| Crystal | Space group | Case | Functional | Remark | Result |
|---|---|---|---|---|---|
| potassium tetrachloroferrate(III) | #14 | (001) facet, t_film = 4.9 Å | LDA | - | total magnetic moment per atom 0.83 μB per atom |
| Ru3Co3Ni2Al4 | P2/m | Pd substituting for Co (8-fold site), 16.7% Pd | MS-PBEl | doubtful | total magnetization of the cell 5.928 Bohr magnetons |
| TiW2NbO8 | #35 | (100) facet, t_film = 10.1 Å | r²SCAN | - | electronic density of states near the Fermi level (within about 0.2 eV) 0.366 states/eV per atom |
| ordered Mg0.5Zn2.5Hf2 | #123 | - | HSE | doubtful: it includes the strain energy of another functional's geometry | formation energy per atom -0.14 eV/atom |